Crystal	Symmetry	Case	Method	Remark	Result
KLaZr2O6	P4/mmm, #123	-	GGA-PBEsol	without LO-TO splitting	highest optical phonon frequency at Γ 756 cm⁻¹
MgZnO2	Cm	Cm order with 44% unlike pairs	MACE-MPA-0 (machine-learned potential)	-	enthalpy of formation -2.17 eV per atom
CuAu-ordered GaP0.5As0.5	-	-	GGA-PBE	-	minimum optical phonon frequency ω_min at the Γ point (imaginary modes negative) 88.67 cm⁻¹
RuRhNi	P3m1, #156	-	PET-OMat-S (machine-learned potential)	-	G_VRH 126.4 GPa; E_Hill 322.3 GPa; stiffness matrix element C11 444.6 GPa; stiffness matrix element C12 157.5 GPa; stiffness matrix element C13 125.3 GPa; stiffness matrix element C33 447.0 GPa